Calculated properties

Calculations on an In atom (bonded to 6 O at 2.11 to 2.22 Å) in amorphous InGaZnO4 (cooled at 270 K/ps) (defect-free, quenched sample 4) with r2SCAN (remark: such values missed their lab check, which had only other elements; a learned potential made the glass) yield a ¹¹⁵In NMR quadrupolar coupling parameter C_Q of 170 MHz and a quadrupolar asymmetry parameter η_Q of 0.57. With LAK on r²SCAN geometries, we obtain for an In atom (bonded to 5 O at 2.04 to 2.39 Å) in amorphous indium gallium zinc oxide with an atomic ratio of In:Ga:Zn = 10:1:1 (non-defective cell, melt-quench realization 1) (remark: such values missed their lab check, which had only other elements; a learned potential made the glass; the sign means little, as η is near 1) a ¹¹⁵In NMR quadrupolar coupling parameter C_Q of -84 MHz. Calculations on an In atom (bonded to 5 O at 2.06 to 2.38 Å) in amorphous indium gallium zinc oxide with an atomic ratio of In:Ga:Zn = 3:1:1 (non-defective cell, melt-quench realization 4) with r²SCAN with semicore states (remark: such values missed their lab check, which had only other elements; a learned potential made the glass) yield a ¹¹⁵In NMR quadrupolar coupling parameter C_Q of 162 MHz. With r2SCAN, we obtain for an In atom (bonded to 5 O; to 6 O without the defect; 2.26 Å from the defect) at an O vacancy (charge 0; the missing O was bonded to 2 In and 2 Ga; nearest metals Ga at 1.5 Å, Ga at 1.7 Å, In at 2.3 Å, In at 2.4 Å and Ga at 3.4 Å) in amorphous indium gallium zinc oxide with an atomic ratio of In:Ga:Zn = 4:1:1 (remark: such values missed their lab check, which had only other elements; a learned potential made the glass; the structure isn't a minimum in HSE06) a ¹¹⁵In NMR quadrupolar coupling parameter C_Q of 120 MHz and a quadrupolar asymmetry parameter η_Q of 0.62. Calculations on an In atom (with a share of the trapped electrons; neighbours O at 2.12, 2.14 and 2.16 Å; H at 2.11 Å; nearest metal In at 2.83 Å; 2.11 Å from the defect) at an O vacancy holding one H (charge -1; as H on metal; the missing O was bonded to 2 In and 1 Ga; nearest metals Ga at 1.7 Å, In at 2.3 Å, In at 2.4 Å, Ga at 3.1 Å and In at 3.2 Å) in amorphous indium-gallium oxide (1:1 In:Ga) with r2SCAN (remark: such values missed their lab check, which had only other elements; a learned potential made the glass; metals trap two of the electrons, and in HSE06 such forms are almost never as stable as charge +1; the sign means little, as η is near 1) yield a ¹¹⁵In NMR quadrupolar coupling parameter C_Q of 271 MHz and a quadrupolar asymmetry parameter η_Q of 0.97. With r2SCAN, we obtain for an In atom (bonded to 6 O at 2.09 to 2.42 Å) in amorphous indium-zinc oxide (5:1 In:Zn) (non-defective cell, melt-quench realization 1) (remark: such values missed their lab check, which had only other elements; a learned potential made the glass; the sign means little, as η is near 1) a ¹¹⁵In NMR quadrupolar coupling parameter C_Q of 111 MHz and a quadrupolar asymmetry parameter η_Q of 0.92. With LAK on r²SCAN geometries, we obtain for an In atom (bonded to 6 O at 2.09 to 2.31 Å) in amorphous indium-zinc oxide (1:1 In:Zn) (non-defective cell, melt-quench realization 3) (remark: such values missed their lab check, which had only other elements; a learned potential made the glass) a ¹¹⁵In NMR quadrupolar coupling parameter C_Q of 216 MHz. Calculations on an In atom (bonded to 5 O; 2.11 Å from the defect) at an O vacancy (charge +2; the missing O was bonded to 3 In and 1 Ga; nearest metals In at 2.1 Å, Ga at 2.1 Å, In at 2.4 Å, In at 2.7 Å and Ga at 3.1 Å) in amorphous indium-gallium oxide (2:1 In:Ga) with HSE06 on r²SCAN geometries (remark: such values missed their lab check, which had only other elements; a learned potential made the glass) yield a ¹¹⁵In NMR quadrupolar coupling parameter C_Q of 360 MHz. Calculations on an In atom (bonded to 5 O; 3.21 Å from the defect) at interstitial H (charge -1; as H on metal; nearest metals Zn at 1.7 Å, In at 2.0 Å, Ga at 2.5 Å, Zn at 3.0 Å and In at 3.1 Å) in amorphous indium gallium zinc oxide with an atomic ratio of In:Ga:Zn = 4:2:3 with r2SCAN (remark: such values missed their lab check, which had only other elements; a learned potential made the glass; usually not the lowest form at this charge; includes a lasting rearrangement of the glass) yield a ¹¹⁵In NMR quadrupolar coupling parameter C_Q of 273 MHz and a quadrupolar asymmetry parameter η_Q of 0.48. Calculations on an In atom (bonded to 6 O; 2.62 Å from the defect) at interstitial H (charge +1; as a hydroxyl; nearest metals In at 2.6 Å, In at 2.6 Å, In at 2.9 Å, In at 3.0 Å and In at 3.2 Å) in In2O3 in the amorphous phase with r2SCAN (remark: such values missed their lab check, which had only other elements; a learned potential made the glass) yield a ¹¹⁵In NMR quadrupolar coupling parameter C_Q of -217 MHz and a quadrupolar asymmetry parameter η_Q of 0.65. With r2SCAN, we obtain for an In atom (neighbours O at 2.05, 2.11, 2.16 and 2.19 Å; H at 1.87 Å; nearest metal Zn at 3.07 Å; 1.87 Å from the defect) at an O vacancy holding two H (charge 0; as two H on metals; the missing O was bonded to 3 In and 1 Ga; nearest metals Ga at 1.9 Å, In at 2.3 Å, In at 2.6 Å, In at 2.6 Å and Ga at 3.3 Å) in amorphous indium gallium zinc oxide with an atomic ratio of In:Ga:Zn = 2:1:2 (remark: such values missed their lab check, which had only other elements; a learned potential made the glass) a ¹¹⁵In NMR quadrupolar coupling parameter C_Q of 228 MHz and a quadrupolar asymmetry parameter η_Q of 0.57. Calculations on an In atom (bonded to 6 O; 3.20 Å from the defect) at interstitial H (charge -1; as a hydroxyl; nearest metals In at 2.5 Å, Zn at 2.6 Å, Ga at 2.6 Å, In at 2.6 Å and In at 3.0 Å) in amorphous indium gallium zinc oxide with an atomic ratio of In:Ga:Zn = 2:1:1 with r2SCAN (remark: such values missed their lab check, which had only other elements; a learned potential made the glass; it may ionize in a larger cell; metals trap two of the electrons, and in HSE06 such forms are almost never as stable as charge +1; includes a lasting rearrangement of the glass) yield a ¹¹⁵In NMR quadrupolar coupling parameter C_Q of -143 MHz and a quadrupolar asymmetry parameter η_Q of 0.40.